First-principles data

When a (110) slab of intermetallic Mg2La3In (P4/mmm, No. 123) (d_slab = 11.0 Å) is calculated with HSE06, the workfunction is 3.19 eV. We ran HISS on a (100) slab of intermetallic Pd8AuIn2 (C2/m, No. 12) (d_slab = 13.4 Å) and found that its workfunction is 4.40 eV. We ran LDA on a (001) slab of intermetallic Ir2Ni (Pnma, No. 62) (d_slab = 11.8 Å) and found that its workfunction is 5.11 eV. We ran BEEF-vdW on a (010) slab of La6 S2 Sb1 Te3 (C2/m, No. 12) (d_slab = 6.5 Å) and found that its workfunction is 2.86 eV. When a (11-20) slab of lanthanum gallium germanide LaGa2Ge2 (P-3m1, No. 164) (d_slab = 8.8 Å) is calculated with BEEF-vdW, the workfunction is 3.85 eV. When the (100) surface of CaAu2GaAl (P4/nmm) (8.6 Å film) is calculated with rev-vdW-DF2, the workfunction is 4.20 eV. When a (100) slab of vanadium germanide V5Ge (Cmmm, No. 65) (d_slab = 4.1 Å) is calculated with PBEsol, the workfunction is 4.66 eV. We ran r2SCAN on a (110) slab of α-ZrSi (d_slab = 5.0 Å) and found that its workfunction is 4.15 eV. We ran HISS on the (100) surface of Pt5Al (C2/m) (11.5 Å film) and found that its workfunction is 5.46 eV. We ran r2SCAN+rVV10 on a (001) slab of intermetallic Fe4Pt3Pd2 (C2/m, No. 12) (d_slab = 23.0 Å) and found that its workfunction is 4.90 eV. We ran PBEsol on a (100) slab of manganese gallium germanide Mn2GaGe (I4mm, No. 107) (d_slab = 5.4 Å) (remark: doubtful) and found that its workfunction is 4.24 eV. When a (100) slab of intermetallic Ni2CuAl (I4/mmm, No. 139) (d_slab = 3.7 Å) is calculated with mBEEF, the workfunction is 4.73 eV. When a (001) slab of intermetallic Ni4Al (I4/m, No. 87) (d_slab = 5.3 Å) is calculated with MVS, the workfunction is 4.89 eV. We ran PBEsol on the (11-20) surface of GdCd2 (P6/mmm) (4.9 Å film) and found that its workfunction is 3.86 eV. We ran mBEEF on a (001) slab of intermetallic Ti2Ga (Cmcm, No. 63) (d_slab = 6.8 Å) and found that its workfunction is 4.31 eV. When the (100) surface of Mo2Sb3 (C2/m) (17.8 Å film) is calculated with r2SCAN+SOC, the workfunction is 4.92 eV. When a (110) slab of intermetallic Fe3PtPd2 (Pmmm, No. 47) (d_slab = 6.5 Å) is calculated with PBEsol, the workfunction is 4.98 eV. When a (001) slab of intermetallic NbIr (Pmma, No. 51) (d_slab = 14.5 Å) is calculated with HISS, the workfunction is 4.51 eV. When a (110) slab of intermetallic VNi8 (I4/mmm, No. 139) (d_slab = 10.4 Å) is calculated with PBEsol, the workfunction is 4.94 eV. When a (110) slab of intermetallic MgZr2Ti (P4/mmm, No. 123) (d_slab = 8.5 Å) is calculated with SOGGA, the workfunction is 3.69 eV. We ran HSEsol on a (10-10) slab of intermetallic Zr2VCo3 (P63/mmc, No. 194) (d_slab = 13.0 Å) and found that its workfunction is 3.55 eV. We ran r2SCAN on a (101) slab of intermetallic Sr2PdGa10 (I4/mmm, No. 139) (d_slab = 12.9 Å) and found that its workfunction is 4.02 eV. We ran GAM on a (110) slab of intermetallic WIr (P4/mmm, No. 123) (d_slab = 5.8 Å) and found that its workfunction is 4.59 eV. We ran r2SCAN+rVV10 on an isolated sheet of Se1 Te1 Zr1 (Cm, No. 8) (2 layers thick) and found that its workfunction is 5.08 eV.